First-principles data

An In substitutional on Sn (In_Sn) (site 2 of 2) in Sn3Ag2Se8 (C2/m, No. 12) (1 out of 6) was studied in rSCAN, where its calculated highest occupied to lowest unoccupied eigenvalue gap equals 0.000 eV.

A neutral missing P atom (v_P) (site 1 of 6) in In7P6Sb (P1, No. 1) (cell size N_atoms = 28) was studied in r²SCAN, where its calculated highest occupied to lowest unoccupied eigenvalue gap equals 0.000 eV.

A neutral missing Ga atom (v_Ga) (site 2 of 5) in AlGa5P5Sb (Pmm2, No. 25) (cell size N_atoms = 24) was studied in HSE03, where its calculated highest occupied to lowest unoccupied eigenvalue gap equals 0.000 eV.

Within PBEsol+D3(BJ), As substituting for Se (site 6 of 7) in Sn3GeSSe7 (P3m1) (1 in 21) is found to have a calculated highest occupied to lowest unoccupied eigenvalue gap of 0.000 eV.

V2Nb3Ta2N7 (P3m1, No. 156) was studied in LDA+U, where its calculated highest occupied to lowest unoccupied eigenvalue gap equals 0.000 eV.

A neutral Cd self-interstitial (Cd_i) in SnCdK2 (Cmcm, No. 63) (cell size N_atoms = 32) was studied in LDA, where its calculated highest occupied to lowest unoccupied eigenvalue gap equals 0.064 eV.

Within B1WC, a neutral N vacancy (site 7 of 8) in InGa6AlN8 (P3m1) (48-atom cell) is found to have a calculated highest occupied to lowest unoccupied eigenvalue gap of 0.000 eV.

An Au substitutional on Zr (Au_Zr) in ZrBaO3 (I4/mcm, No. 140) (1 out of 8) was studied in PBEsol, where its calculated highest occupied to lowest unoccupied eigenvalue gap equals 0.000 eV.

Within r2SCAN+rVV10, a neutral missing Te atom (v_Te) (site 2 of 2) in Mo4SSe5Te2 (P3m1, No. 156) (cell size N_atoms = 36) is found to have a calculated highest occupied to lowest unoccupied eigenvalue gap of 0.000 eV.

Within HSE06, Zn2Hg2Se3Te (R3m, No. 160) is found to have a calculated highest occupied to lowest unoccupied eigenvalue gap of 0.031 eV.

SnPb3Se4 (P-1, No. 2) was studied in LDA, where its calculated highest occupied to lowest unoccupied eigenvalue gap equals 0.000 eV.

A neutral missing P atom (v_P) (site 1 of 4) in Al4GaP4As (Cm, No. 8) (cell size N_atoms = 30) was studied in HSE12, where its calculated highest occupied to lowest unoccupied eigenvalue gap equals 0.000 eV.

A Bi substitutional on Te (Bi_Te) (next to 1 Ag and 2 In) in AlIn4AgTe8 (P-42m, No. 111) (1 out of 16) was studied in r2SCAN+rVV10, where its calculated highest occupied to lowest unoccupied eigenvalue gap equals 0.000 eV.

A Ta substitutional on Al (Ta_Al) in rhombohedral perovskite AlBiO3 (1 out of 8) was studied in HSEsol (remark: doubtful: the k-points may have missed a band edge, or a crossing of bands), where its calculated highest occupied to lowest unoccupied eigenvalue gap equals 1.096 eV.

A S substitutional on Br (S_Br) in HfCl2Br2 (P2/c, No. 13) (1 out of 12) was studied in PBE0, where its calculated highest occupied to lowest unoccupied eigenvalue gap equals 2.686 eV, its total spin moment per cell equals 1 μ_B and its highest spin moment of any atom equals 0.616 μ_B.

Within HSE06, a Lu substitutional on Pb (Lu_Pb) in beta-PbO2 (Lu doping level: 12.5%) is found to have a calculated highest occupied to lowest unoccupied eigenvalue gap of 0.000 eV, a total spin moment per cell of 1 μ_B and a highest spin moment of any atom of 0.240 μ_B.

Hg7CdS4Se4 (Pm, No. 6) was studied in r²SCAN, where its calculated highest occupied to lowest unoccupied eigenvalue gap equals 0.000 eV.

A neutral P vacancy in NaGeP (P63mc) (24-atom cell) was studied in LDA, where its calculated highest occupied to lowest unoccupied eigenvalue gap equals 0.000 eV.

Ag substituting for Cd in CdSnAsSb (Cc) (1 in 8) was studied in r2SCAN+D3(BJ)-ATM, where its calculated highest occupied to lowest unoccupied eigenvalue gap equals 0.000 eV.

Within r2SCANh, a Hg substitutional on Au (Hg_Au) in AgAuF6 (R-3, No. 148) (1 out of 4) (remark: doubtful: the moment doesn't fit the electron count, so bands are partly filled on this k-mesh) is found to have a calculated highest occupied to lowest unoccupied eigenvalue gap of 0.000 eV, a total spin moment per cell of 1.5 μ_B and a highest spin moment of any atom of 0.429 μ_B.

A N substitutional on O (N_O) (site 1 of 2) in Ni2CoNaO6 (C2/m, No. 12) (1 out of 30) was studied in PBEsol, where its calculated highest occupied to lowest unoccupied eigenvalue gap equals 0.107 eV.

Sb substituting for S (site 1 of 4) in Pt5S8Se2 (P-3m1) (1 in 24) was studied in TM, where its calculated highest occupied to lowest unoccupied eigenvalue gap equals 0.000 eV.

Pb substituting for P (site 1 of 5) in BeP2 (C2/c) (1 in 16) was studied in PBEsol, where its calculated highest occupied to lowest unoccupied eigenvalue gap equals 0.000 eV.

Neutral antisite Ir on the Sb sublattice (Ir_Sb) in BiIrSb (P-1, No. 2) (cell size N_atoms = 36) was studied in LDA, where its calculated highest occupied to lowest unoccupied eigenvalue gap equals 0.000 eV.

Within r2SCAN+D3(BJ), a Bi substitutional on S (Bi_S) in 1T-TiS2 (1 out of 18) is found to have a calculated highest occupied to lowest unoccupied eigenvalue gap of 0.000 eV.

An As substitutional on Te (As_Te) (site 6 of 6) in Zn2HgCd3Te6 (P3m1, No. 156) (As doping level: 4.17%) was studied in r2SCANh, where its calculated highest occupied to lowest unoccupied eigenvalue gap equals 0.000 eV.

Within HSE06@PBE, a Si substitutional on N (Si_N) (site 2 of 2) in Mg2SrN2 (P4mm, No. 99) (1 out of 16) is found to have a calculated highest occupied to lowest unoccupied eigenvalue gap of 0.766 eV, a total spin moment per cell of 1 μ_B and a highest spin moment of any atom of 0.163 μ_B.

Neutral antisite Zn on the Te sublattice (Zn_Te) (next to 4 Zn) in Zn3HgSTe3 (P3m1, No. 156) (cell size N_atoms = 32) was studied in HSE06, where its calculated highest occupied to lowest unoccupied eigenvalue gap equals 0.000 eV.

Within HSE06, an In substitutional on Fe (In_Fe) in FeRb2Se2O6 (R-3m, No. 166) (1 out of 4) is found to have a calculated highest occupied to lowest unoccupied eigenvalue gap of 0.427 eV, a total spin moment per cell of 11 μ_B and a highest spin moment of any atom of 3.697 μ_B.

CuSrBa (P1, No. 1) was studied in LDA, where its calculated highest occupied to lowest unoccupied eigenvalue gap equals 0.000 eV.

A neutral Pt self-interstitial (Pt_i) in PtZrSe4 (C2/m, No. 12) (cell size N_atoms = 36) was studied in HSE06+D3(BJ), where its calculated highest occupied to lowest unoccupied eigenvalue gap equals 0.137 eV.

Within HSE06+D3(BJ), a Co substitutional on Ga (Co_Ga) in GaS (R-3m, No. 166) (1 out of 14) is found to have a calculated highest occupied to lowest unoccupied eigenvalue gap of 0.681 eV, a total spin moment per cell of 2 μ_B and a highest spin moment of any atom of 2.296 μ_B.